First-principles data

Q: What does PBEsol ΔSCF on r²SCAN geometries give for the Ta(Hf)-V(Zr) complex in HfZrO4 (Pc, #7) (polar orthorhombic phase, Hf and Zr in alternate (001) planes, charge -3, atom: Ta with 7 O at 1.83 to 2.24 Å, part of the defect) (remark: such values missed their lab check, which had only other elements; the frozen core may make Ta's shifts 10 to 20% too large)?
A: The Ta 4f core-level shift with respect to Ta_Hf in the +1 charge state is -0.83 eV.